DFT results

| Compound | Space group | System | Functional | Result |
|---|---|---|---|---|
| orthorhombic Hf2 Ta1 Y1 | No. 25 | -2.4% (001) biaxial strain, out-of-plane dimension fixed | DFT (LDA) | density of states within about 0.2 eV of the Fermi level 1.040 states/eV per atom |
| Hf3TiN4 | Cmmm | +1% biaxial strain in the (100) plane | DFT-PBE | density of states within about 0.2 eV of the Fermi level 0.372 states/eV per atom; energy relative to the unstrained cell 3.418 meV/atom; mean in-plane stress, positive in tension 5.049 GPa |